Simulation summary

formula & space group & case & functional & unit-cell edge length a [angstrom] & b [angstrom] & c [angstrom] & density [g/cm³] & mean NN distance [angstrom] & shortest Hg–neighbor distance in the first coordination shell [angstrom] \\
\hline
HgAsNI2 & Amm2 & at 1.5 GPa & rev-vdW-DF2 & 3.926 & 10.37 & 7.181 & 6.173 & 2.300 & 2.127 \\